Crystal, Space group, System, Theory, Remark, Surface energy σ [J m⁻²]
Zr₃MoC₂N₂, Cm, "(010) face, film thickness 6.4 Å", HSE06, doubtful: it includes the strain energy of another functional's geometry, 2.78